DFT results

r2SCAN predicts that Ga2Ba3Ge4O14 (P321, no. 150) has a magnetization M of 0.0 μ_B/atom.
r2SCAN+rVV10 gives KTlWO4 (C2/m) a theoretical density of 6.33 g/cc, a ΔE vs. competing phases of 1 meV/atom and a cohesive energy of 5.37 eV/atom.
r2SCAN predicts that GaZn2Sr2Li (P-6m2, no. 187) has an atomic volume of 26 Å³/atom.
r2SCAN+rVV10 gives thorium ditelluride (P4/nmm, no. 129) a theoretical density of 8.35 g/cc and a cohesive energy of 5.09 eV/atom.
anisotropic Eliashberg theory in PBEsol gives PdSeS (P2_13, no. 198) an anisotropic Eliashberg Tc of 9.6 K.
LDA predicts that CuZr3 (P4/mmm, no. 123) has a theoretical density of 7.39 g/cc and a total density of states (TDOS) at EF of 0.79 per eV per atom.
r2SCAN predicts that Cr3Rb2Se4 (Cm, no. 8) has an atomic volume of 28 Å³/atom.
r2SCAN+D3 predicts that Li2BeH4 (Fd-3m) has an E_form of -0.3 eV/atom.
r2SCAN predicts that NaIn2 (Imma) has an atomic volume of 27 Å³/atom.
r2SCAN predicts that Na2Sr2Ti4VSi2O20P (C2, no. 5) has an E_form of -3.1 eV/atom.
r2SCAN gives aluminum tetraoxycarbide (Cm, no. 8) a theoretical density of 2.73 g/cc, a ΔE vs. competing phases of 38 meV/atom and a cohesive energy of 6.18 eV/atom.
isotropic Eliashberg theory in PBEsol gives AlNbPt2 (P6_3/mmc, no. 194) an isotropic Eliashberg Tc of 1.3 K.